{"compound": "C40 VSi₂(11-20) surface", "method": "r²SCAN", "surface energy [J/m²]": 2.2}
{"compound": "lanarkite-type Pb₂MoO₅(110) surface", "method": "r²SCAN+rVV10", "surface energy [J/m²]": 0.5}